scalar-relativistic Hartree-Fock gives an isolated pair of neutral Cl and Cu atoms (lowest electronic state found, head-on collision, by centre-of-mass energy) (remark: not checked against measurements) a minimum internuclear distance at a collision energy of 1 eV of 1.636 Å, a minimum internuclear distance at a collision energy of 3 eV of 1.552 Å, a minimum internuclear distance at a collision energy of 10 eV of 1.382 Å, a minimum internuclear distance at a collision energy of 30 eV of 1.163 Å, a minimum internuclear distance at a collision energy of 100 eV of 0.898 Å and a minimum internuclear distance at a collision energy of 300 eV of 0.692 Å.

scalar-relativistic MP2 predicts that a pair of neutral Cu and Lu atoms in vacuum (b = 0 trajectory on the lowest electronic state found, as a function of relative translational energy) (remark: not checked against measurements; less sure, as one determinant describes the pair poorly) has a minimum internuclear distance at a collision energy of 30 eV of 1.309 Å, a minimum internuclear distance at a collision energy of 100 eV of 1.064 Å and a minimum internuclear distance at a collision energy of 300 eV of 0.850 Å.

scalar-relativistic LDA predicts that a pair of neutral Ne and Zr atoms in vacuum (b = 0 trajectory on the lowest electronic state found, as a function of relative translational energy) (remark: not checked against measurements) has a minimum internuclear distance at a collision energy of 1 eV of 1.913 Å, a minimum internuclear distance at a collision energy of 3 eV of 1.690 Å, a minimum internuclear distance at a collision energy of 10 eV of 1.431 Å, a minimum internuclear distance at a collision energy of 30 eV of 1.182 Å, a minimum internuclear distance at a collision energy of 100 eV of 0.899 Å and a minimum internuclear distance at a collision energy of 300 eV of 0.679 Å.

scalar-relativistic ωB97M-V gives a pair of neutral K and Ag atoms in vacuum (b = 0 trajectory on the lowest electronic state found, as a function of relative translational energy) (remark: not checked against measurements) a minimum internuclear distance at a collision energy of 1 eV of 2.060 Å, a minimum internuclear distance at a collision energy of 3 eV of 1.886 Å, a minimum internuclear distance at a collision energy of 10 eV of 1.616 Å, a minimum internuclear distance at a collision energy of 30 eV of 1.348 Å, a minimum internuclear distance at a collision energy of 100 eV of 1.053 Å and a minimum internuclear distance at a collision energy of 300 eV of 0.813 Å.

scalar-relativistic Hartree-Fock gives an isolated pair of neutral Al and W atoms (lowest electronic state found, head-on collision, by centre-of-mass energy) (remark: not checked against measurements) a minimum internuclear distance at a collision energy of 300 eV of 0.786 Å, a minimum internuclear distance at a collision energy of 1000 eV of 0.553 Å and a minimum internuclear distance at a collision energy of 3000 eV of 0.384 Å.

scalar-relativistic Hartree-Fock gives a pair of neutral Cs and Pt atoms in vacuum (b = 0 trajectory on the lowest electronic state found, as a function of relative translational energy) (remark: not checked against measurements) a minimum internuclear distance at a collision energy of 300 eV of 1.037 Å, a minimum internuclear distance at a collision energy of 1000 eV of 0.777 Å and a minimum internuclear distance at a collision energy of 3000 eV of 0.571 Å.

scalar-relativistic r2SCAN predicts that an isolated pair of neutral Lu and Os atoms (lowest electronic state found, head-on collision, by centre-of-mass energy) (remark: not checked against measurements) has a minimum internuclear distance at a collision energy of 300 eV of 0.972 Å, a minimum internuclear distance at a collision energy of 1000 eV of 0.753 Å and a minimum internuclear distance at a collision energy of 3000 eV of 0.575 Å.

scalar-relativistic Hartree-Fock gives a pair of neutral Y and Mo atoms in vacuum (b = 0 trajectory on the lowest electronic state found, as a function of relative translational energy) (remark: not checked against measurements) a minimum internuclear distance at a collision energy of 3000 eV of 0.4684 Å.

scalar-relativistic CCSD(T) predicts that an isolated pair of neutral F and Kr atoms (lowest electronic state found, head-on collision, by centre-of-mass energy) (remark: not checked against measurements) has a minimum internuclear distance at a collision energy of 1000 eV of 0.4354 Å and a minimum internuclear distance at a collision energy of 3000 eV of 0.2841 Å.

scalar-relativistic ωB97M-V gives a pair of neutral Li and Na atoms in vacuum (b = 0 trajectory on the lowest electronic state found, as a function of relative translational energy) (remark: not checked against measurements) a minimum internuclear distance at a collision energy of 1 eV of 1.705 Å, a minimum internuclear distance at a collision energy of 3 eV of 1.388 Å, a minimum internuclear distance at a collision energy of 10 eV of 1.039 Å, a minimum internuclear distance at a collision energy of 30 eV of 0.792 Å, a minimum internuclear distance at a collision energy of 100 eV of 0.551 Å and a minimum internuclear distance at a collision energy of 300 eV of 0.3319 Å.

scalar-relativistic MP2 gives a pair of neutral Co and Zr atoms in vacuum (b = 0 trajectory on the lowest electronic state found, as a function of relative translational energy) (remark: not checked against measurements; far from CCSD(T), as second order isn't enough) a minimum internuclear distance at a collision energy of 1 eV of 1.417 Å, a minimum internuclear distance at a collision energy of 3 eV of 1.388 Å and a minimum internuclear distance at a collision energy of 10 eV of 1.315 Å.

scalar-relativistic PBE0 predicts that a pair of neutral Ni and Xe atoms in vacuum (b = 0 trajectory on the lowest electronic state found, as a function of relative translational energy) (remark: not checked against measurements) has a minimum internuclear distance at a collision energy of 1000 eV of 0.633 Å and a minimum internuclear distance at a collision energy of 3000 eV of 0.4543 Å.

scalar-relativistic CCSD(T) gives a pair of neutral Al and Fe atoms in vacuum (b = 0 trajectory on the lowest electronic state found, as a function of relative translational energy) (remark: not checked against measurements) a minimum internuclear distance at a collision energy of 10 eV of 1.400 Å, a minimum internuclear distance at a collision energy of 100 eV of 0.885 Å, a minimum internuclear distance at a collision energy of 300 eV of 0.659 Å, a minimum internuclear distance at a collision energy of 1000 eV of 0.4382 Å and a minimum internuclear distance at a collision energy of 3000 eV of 0.2897 Å.

scalar-relativistic Hartree-Fock gives a pair of neutral Sr and Ru atoms in vacuum (b = 0 trajectory on the lowest electronic state found, as a function of relative translational energy) (remark: not checked against measurements) a minimum internuclear distance at a collision energy of 3 eV of 2.083 Å, a minimum internuclear distance at a collision energy of 10 eV of 1.687 Å, a minimum internuclear distance at a collision energy of 30 eV of 1.413 Å, a minimum internuclear distance at a collision energy of 100 eV of 1.141 Å, a minimum internuclear distance at a collision energy of 300 eV of 0.910 Å and a minimum internuclear distance at a collision energy of 1000 eV of 0.662 Å.

scalar-relativistic LDA predicts that an isolated pair of neutral Cu and I atoms (lowest electronic state found, head-on collision, by centre-of-mass energy) (remark: not checked against measurements) has a minimum internuclear distance at a collision energy of 1000 eV of 0.635 Å and a minimum internuclear distance at a collision energy of 3000 eV of 0.456 Å.

scalar-relativistic CCSD(T) predicts that a pair of neutral H and La atoms in vacuum (b = 0 trajectory on the lowest electronic state found, as a function of relative translational energy) (remark: not checked against measurements) has a minimum internuclear distance at a collision energy of 1 eV of 1.340 Å, a minimum internuclear distance at a collision energy of 3 eV of 1.242 Å, a minimum internuclear distance at a collision energy of 10 eV of 1.049 Å, a minimum internuclear distance at a collision energy of 30 eV of 0.827 Å, a minimum internuclear distance at a collision energy of 100 eV of 0.576 Å and a minimum internuclear distance at a collision energy of 300 eV of 0.3733 Å.

scalar-relativistic CCSD(T) gives a pair of neutral H and Au atoms in vacuum (b = 0 trajectory on the lowest electronic state found, as a function of relative translational energy) (remark: not checked against measurements) a minimum internuclear distance at a collision energy of 1000 eV of 0.226 Å and a minimum internuclear distance at a collision energy of 3000 eV of 0.1319 Å.

scalar-relativistic r2SCAN gives the Fe + Fe system (two neutral atoms in free space) (b = 0 trajectory on the lowest electronic state found, as a function of relative translational energy) (remark: not checked against measurements) a minimum internuclear distance at a collision energy of 1 eV of 1.579 Å, a minimum internuclear distance at a collision energy of 3 eV of 1.462 Å, a minimum internuclear distance at a collision energy of 10 eV of 1.292 Å, a minimum internuclear distance at a collision energy of 30 eV of 1.105 Å, a minimum internuclear distance at a collision energy of 100 eV of 0.897 Å and a minimum internuclear distance at a collision energy of 300 eV of 0.701 Å.

scalar-relativistic LDA predicts that an isolated pair of neutral Lu and Bi atoms (lowest electronic state found, head-on collision, by centre-of-mass energy) (remark: not checked against measurements; lacks spin-orbit coupling, which matters here) has a minimum internuclear distance at a collision energy of 1 eV of 2.063 Å, a minimum internuclear distance at a collision energy of 3 eV of 1.980 Å, a minimum internuclear distance at a collision energy of 10 eV of 1.804 Å, a minimum internuclear distance at a collision energy of 30 eV of 1.571 Å and a minimum internuclear distance at a collision energy of 100 eV of 1.285 Å.

scalar-relativistic r2SCAN predicts that a pair of neutral Sr and Pt atoms in vacuum (b = 0 trajectory on the lowest electronic state found, as a function of relative translational energy) (remark: not checked against measurements) has a minimum internuclear distance at a collision energy of 300 eV of 0.952 Å, a minimum internuclear distance at a collision energy of 1000 eV of 0.712 Å and a minimum internuclear distance at a collision energy of 3000 eV of 0.521 Å.

scalar-relativistic LDA predicts that a pair of neutral Ne and Si atoms in vacuum (b = 0 trajectory on the lowest electronic state found, as a function of relative translational energy) (remark: not checked against measurements) has a minimum internuclear distance at a collision energy of 1 eV of 1.749 Å, a minimum internuclear distance at a collision energy of 3 eV of 1.495 Å, a minimum internuclear distance at a collision energy of 10 eV of 1.220 Å, a minimum internuclear distance at a collision energy of 30 eV of 0.995 Å, a minimum internuclear distance at a collision energy of 100 eV of 0.769 Å and a minimum internuclear distance at a collision energy of 300 eV of 0.554 Å.

scalar-relativistic ωB97M-V predicts that a pair of neutral N and Rb atoms in vacuum (b = 0 trajectory on the lowest electronic state found, as a function of relative translational energy) (remark: not checked against measurements) has a minimum internuclear distance at a collision energy of 1 eV of 1.816 Å, a minimum internuclear distance at a collision energy of 3 eV of 1.560 Å, a minimum internuclear distance at a collision energy of 10 eV of 1.290 Å, a minimum internuclear distance at a collision energy of 30 eV of 1.070 Å, a minimum internuclear distance at a collision energy of 100 eV of 0.839 Å and a minimum internuclear distance at a collision energy of 300 eV of 0.621 Å.

scalar-relativistic LDA gives a pair of neutral K and Sr atoms in vacuum (b = 0 trajectory on the lowest electronic state found, as a function of relative translational energy) (remark: not checked against measurements) a minimum internuclear distance at a collision energy of 1 eV of 2.823 Å, a minimum internuclear distance at a collision energy of 3 eV of 2.247 Å, a minimum internuclear distance at a collision energy of 10 eV of 1.790 Å, a minimum internuclear distance at a collision energy of 30 eV of 1.441 Å, a minimum internuclear distance at a collision energy of 100 eV of 1.089 Å and a minimum internuclear distance at a collision energy of 300 eV of 0.812 Å.

scalar-relativistic LDA predicts that a pair of neutral Si and Bi atoms in vacuum (b = 0 trajectory on the lowest electronic state found, as a function of relative translational energy) (remark: not checked against measurements; lacks spin-orbit coupling, which matters here) has a minimum internuclear distance at a collision energy of 1 eV of 1.808 Å, a minimum internuclear distance at a collision energy of 3 eV of 1.737 Å, a minimum internuclear distance at a collision energy of 10 eV of 1.582 Å, a minimum internuclear distance at a collision energy of 30 eV of 1.363 Å and a minimum internuclear distance at a collision energy of 100 eV of 1.080 Å.

scalar-relativistic MP2 gives an isolated pair of neutral Na and Ir atoms (lowest electronic state found, head-on collision, by centre-of-mass energy) (remark: not checked against measurements) a minimum internuclear distance at a collision energy of 300 eV of 0.758 Å and a minimum internuclear distance at a collision energy of 1000 eV of 0.536 Å.

scalar-relativistic CCSD(T) gives a pair of neutral Ca and In atoms in vacuum (b = 0 trajectory on the lowest electronic state found, as a function of relative translational energy) (remark: not checked against measurements) a minimum internuclear distance at a collision energy of 1 eV of 2.470 Å, a minimum internuclear distance at a collision energy of 3 eV of 2.153 Å, a minimum internuclear distance at a collision energy of 10 eV of 1.780 Å, a minimum internuclear distance at a collision energy of 30 eV of 1.448 Å, a minimum internuclear distance at a collision energy of 100 eV of 1.111 Å and a minimum internuclear distance at a collision energy of 300 eV of 0.837 Å.

scalar-relativistic LDA predicts that a pair of neutral Be and C atoms in vacuum (b = 0 trajectory on the lowest electronic state found, as a function of relative translational energy) (remark: not checked against measurements) has a minimum internuclear distance at a collision energy of 1 eV of 1.165 Å, a minimum internuclear distance at a collision energy of 3 eV of 1.093 Å, a minimum internuclear distance at a collision energy of 10 eV of 0.926 Å, a minimum internuclear distance at a collision energy of 30 eV of 0.697 Å, a minimum internuclear distance at a collision energy of 100 eV of 0.4502 Å and a minimum internuclear distance at a collision energy of 300 eV of 0.2915 Å.

scalar-relativistic MP2 gives a pair of neutral Cl and Pd atoms in vacuum (b = 0 trajectory on the lowest electronic state found, as a function of relative translational energy) (remark: not checked against measurements) a minimum internuclear distance at a collision energy of 1 eV of 1.712 Å, a minimum internuclear distance at a collision energy of 3 eV of 1.630 Å, a minimum internuclear distance at a collision energy of 10 eV of 1.466 Å, a minimum internuclear distance at a collision energy of 30 eV of 1.261 Å, a minimum internuclear distance at a collision energy of 100 eV of 1.011 Å and a minimum internuclear distance at a collision energy of 300 eV of 0.796 Å.

scalar-relativistic MP2 gives a pair of neutral Li and Re atoms in vacuum (b = 0 trajectory on the lowest electronic state found, as a function of relative translational energy) (remark: not checked against measurements; lacks spin-orbit coupling, which matters here) a minimum internuclear distance at a collision energy of 1 eV of 1.940 Å, a minimum internuclear distance at a collision energy of 3 eV of 1.654 Å, a minimum internuclear distance at a collision energy of 10 eV of 1.249 Å, a minimum internuclear distance at a collision energy of 30 eV of 0.991 Å and a minimum internuclear distance at a collision energy of 100 eV of 0.740 Å.

scalar-relativistic PBE0 gives the F + F system (two neutral atoms in free space) (b = 0 trajectory on the lowest electronic state found, as a function of relative translational energy) (remark: not checked against measurements) a minimum internuclear distance at a collision energy of 1 eV of 1.115 Å, a minimum internuclear distance at a collision energy of 3 eV of 1.052 Å, a minimum internuclear distance at a collision energy of 10 eV of 0.935 Å, a minimum internuclear distance at a collision energy of 30 eV of 0.791 Å, a minimum internuclear distance at a collision energy of 100 eV of 0.613 Å and a minimum internuclear distance at a collision energy of 300 eV of 0.4474 Å.

scalar-relativistic LDA gives an isolated pair of neutral Ti and In atoms (lowest electronic state found, head-on collision, by centre-of-mass energy) (remark: not checked against measurements) a minimum internuclear distance at a collision energy of 1 eV of 1.982 Å, a minimum internuclear distance at a collision energy of 3 eV of 1.864 Å, a minimum internuclear distance at a collision energy of 10 eV of 1.642 Å, a minimum internuclear distance at a collision energy of 30 eV of 1.386 Å, a minimum internuclear distance at a collision energy of 100 eV of 1.093 Å and a minimum internuclear distance at a collision energy of 300 eV of 0.833 Å.

scalar-relativistic LDA predicts that an isolated pair of neutral Ti and Cs atoms (lowest electronic state found, head-on collision, by centre-of-mass energy) (remark: not checked against measurements) has a minimum internuclear distance at a collision energy of 1000 eV of 0.613 Å and a minimum internuclear distance at a collision energy of 3000 eV of 0.4311 Å.